compound & symmetry & case & functional & result \\
\hline
4H-silicon carbide & P6$_3$mc & Rh replacing Si, 4H polytype, charge -2, spin 3/2, on the hexagonal site of Si, about C3v symmetry, nucleus: C with 3 Si at 1.82 Å and 1 Rh at 2.07 Å, 2.07 Å from the atom with the most spin, mean of 3 alike & DFT-HSE06 & isotropic ¹³C hyperfine coupling a 3.46 MHz; axial ¹³C hyperfine coupling b (A∥ = a + 2b) 3.90 MHz; net spin on the atom (in its Voronoi cell) 0.179 electrons; net s spin on the atom (in its PAW sphere) 0.004 electrons; net p spin on the atom (in its PAW sphere) 0.072 electrons \\
C (carbon) & Fd$\bar{3}$m & Sn on a lattice site complexed with Al on a lattice site, charge 0, spin 1/2, about Cs symmetry, nucleus: C with 4 C at 1.50 to 1.62 Å and 1 Al at 2.11 Å, 2.98 Å from the atom with the most spin, mean of 2 alike & PBEsol on HSE06 geometries & isotropic ¹³C hyperfine coupling a -9.78 MHz; axial ¹³C hyperfine coupling b (A∥ = a + 2b) 1.37 MHz; net spin on the atom (in its Voronoi cell) 0.006 electrons \\